Simulation summary

Compound & Space group & Functional & Atomic volume [Å^3/atom] \\
\hline
ordered AlP$_{0.5}$As$_{0.5}$ & R3m & GGA-PBEsol & 22 \\
SnSb$_{2}$O$_{6}$ & C2/c & MACE-MPA-0 (machine-learned potential) & 14 \\